Mg₃SnZn₃O₇ in R3m
functional: SevenNet-0 (machine-learned potential)
lowest optical-branch frequency at the BZ center (negative for an imaginary mode): 16.34 cm-1

BaVF₆ in R-3m
functional: DFT-PBEsol
maximum spin magnetic moment on a single atom: 0.946 μ_B

Sc4As3S in Cmmm
functional: DFT-r2SCAN
theoretical energy band gap: 0.0 eV

Ti2ZrSe5Te in P3m1, +3% biaxial strain in the (0001) plane
functional: optPBE-vdW
volume: 26 A^3/atom

cubic magnesium germanide, +1% equibiaxial strain in (111)
functional: DFT-r2SCAN
E_strained − E_unstrained: 1.655 meV atom⁻¹
average in-plane stress (tensile positive): 1.304 GPa

Mn2CrB6 in P6/mmm
functional: rSCAN
electronic density of states near the Fermi level (within about 0.2 eV): 0.353 states/eV per atom
spin polarization near the Fermi level: 48.35 %
maximum spin magnetic moment on a single atom: 2.688 μ_B

TaWMo₂C₄ in P3m1, under 4.5 GPa
functional: DFT-PBEsol
electronic density of states near the Fermi level (within about 0.2 eV): 0.337 states/eV per atom

Hf₂RuPt₃Si₄ in P-4m2, under 15 GPa
functional: SG4
volume: 15 A^3/atom

W4GeC2As in P-6m2
functional: MACE-MPA-0 (machine-learned potential)
G_Hill: 87.02 GPa
Young's modulus E in the Hill approximation: 231.3 GPa
elastic modulus C11: 332.8 GPa
elastic modulus C12: 132.5 GPa
elastic modulus C13: 188.7 GPa
elastic modulus C33: 355.8 GPa

C₁₀H₅FN₂ in P-1
functional: mBJ
theoretical energy band gap: 2.8 eV

CaNi2GeSi in P4/nmm
functional: DFT-r2SCAN
crystallographic density Dx: 5.521 g/cm3
mean nearest-neighbor separation: 2.482 Å
cell parameter a: 4.061 Å
c lattice constant: 9.419 Å
mean first-shell distance at the Ni site: 2.354 Å

BaAuSeF in P4/nmm, using the BaAgSeF cell parameters
functional: DFT-PBEsol
mh* (harmonic average over directions): 0.404 mₑ
elastic modulus C11: 103.3 GPa
elastic modulus C12: 33.11 GPa
elastic modulus C13: 46.87 GPa
elastic modulus C33: 65.73 GPa

TaNb₆Co₆ in R-3m, +0.75% equibiaxial strain in (10-10)
functional: DFT-PBEsol
theoretical energy band gap: 0.0 eV

Rb₂CaMn₂Te₄ in C2/m
functional: DFT-r2SCAN
crystallographic density Dx: 4.351 g/cm3
mean nearest-neighbor separation: 2.984 Å
cell parameter a: 17.06 Å
lattice parameter b: 4.518 Å
c lattice constant: 8.734 Å
lattice angle β of the conventional cell: 109.5 °

Sr₂Mn₄Si₃Ge in Amm2, under 8 GPa
functional: HSEsol
theoretical energy band gap: 0.0 eV

C₁₀H₆Tl₂F₄N₄ in C2/m, under 2 GPa
functional: r²SCAN+D3(BJ)
longest N–neighbour distance in the first coordination sphere: 1.357 Å
relative volume change: -10.17 %